First-principles data

DFT (PBEsol) predicts that TaNb2GaB4 (space group P-6m2) has a formation energy of -0.7 eV/atom. r2SCAN meta-GGA gives L21 Co2TaAl a formation energy of -0.5 eV/atom. r2SCAN meta-GGA predicts that CsKO (space group F-43m) has a formation energy of -1.1 eV/atom. r2SCAN meta-GGA predicts that Lu3(BO3)(CO3)3 (space group R-3c) has a formation energy of -2.6 eV/atom. r2SCAN+rVV10 gives Tl5(HPO3)(PO4) (space group P1) a formation energy of -1.5 eV/atom. r2SCAN meta-GGA predicts that Ca5(BO3)3F (space group Cm) has a formation energy of -3.2 eV/atom. r2SCAN+rVV10 predicts that P2Se2S (space group C2) has a formation energy of -0.1 eV/atom. r2SCAN+U predicts that P2-type NaCoO2 has a formation energy of -1.5 eV/atom. r2SCAN+rVV10 gives LaBiPo (space group P4/nmm) a formation energy of -1.3 eV/atom. r2SCAN meta-GGA gives La3RuN (space group Pnma) a formation energy of -0.8 eV/atom. r2SCAN meta-GGA gives KAgBr2 (space group P4/mmm) a formation energy of -1.1 eV/atom. DFT (PBE) gives MgPt2In4 (space group P4/mmm) a formation energy of -0.4 eV/atom. r2SCAN meta-GGA predicts that AgGeTaO5 (space group C2/c) has a formation energy of -2.1 eV/atom. DFT (PBEsol) gives MgPd4PtSe (space group P4/mmm) a formation energy of -0.4 eV/atom. r2SCAN meta-GGA gives BeSi2As2 (space group I-4m2) a formation energy of -0.2 eV/atom. r2SCAN meta-GGA gives Li4Be3Si2 (space group P-6m2) a formation energy of 0.1 eV/atom. r2SCAN+rVV10 gives CdSnAs2 (space group R-3m) a formation energy of 0.0 eV/atom. Measurements on CdSnAs2 (I-42d) find a formation enthalpy of -0.157 eV/atom. r2SCAN+rVV10 predicts that Sn3Se2Br2 (space group P21/m) has a formation energy of -0.6 eV/atom. r2SCAN+rVV10 predicts that K2TeO3 (space group P-3) has a formation energy of -1.7 eV/atom. r2SCAN meta-GGA gives Na2Mg11Ga6 (space group R-3m) a formation energy of -0.1 eV/atom. r2SCAN meta-GGA gives KGeSiH (space group P3m1) a formation energy of -0.2 eV/atom. r2SCAN meta-GGA predicts that ScNi2Zn (space group Fm-3m) has a formation energy of -0.4 eV/atom. r2SCAN meta-GGA predicts that AcGaO3 (space group I4/mcm) has a formation energy of -3.0 eV/atom. r2SCAN+U gives Li2GaVO4 (space group I-4m2) a formation energy of -2.3 eV/atom. r2SCAN meta-GGA gives Li2Be2O3 (space group C2/m) a formation energy of -2.5 eV/atom. r2SCAN meta-GGA gives Zr2B2S (space group P-6m2) a formation energy of -1.4 eV/atom. r2SCAN meta-GGA predicts that USc2C3 (space group Immm) has a formation energy of -0.6 eV/atom. r2SCAN+rVV10 gives BaScSiP3 (space group Cmcm) a formation energy of -1.1 eV/atom. r2SCAN meta-GGA predicts that Sr4GaGe3 (space group Pmm2) has a formation energy of -0.7 eV/atom. HSE06+D3 gives TlGaSe2 (space group I4/mcm) a formation energy of -0.7 eV/atom. r2SCAN+U predicts that In3Cr5O12 (space group I213) has a formation energy of -2.1 eV/atom. r2SCAN meta-GGA predicts that Zr2Pd (space group I4/mcm) has a formation energy of -0.5 eV/atom.